According to transition-state theory on rev-vdW-DF2//r²SCAN+rVV10, the reaction O-[C3H9Si]* + GaCl3 → O-GaCl2* + [C3H9Si]Cl at a full inhibitor layer of (dimethylamino)trimethylsilane (bound by SiMe3(NMe2) + H* → SiC3H9* + C2H7N; 2.5 per nm²) on amorphous HfO2 with 6.7×10¹⁴ OH/cm² (lateral cell area 1.19 nm², under 10 Pa of gas) (remark: not checked against measurements; one patch of a glass that a learned potential made; with estimated vibrations) has a log10 of the net rate per site in s⁻¹, ignoring competing reactions (150 °C) of -8.8, a log10 of the net rate per site in s⁻¹, ignoring competing reactions (250 °C) of -4.7 and a log10 of the net rate per site in s⁻¹, ignoring competing reactions (350 °C) of -3.7.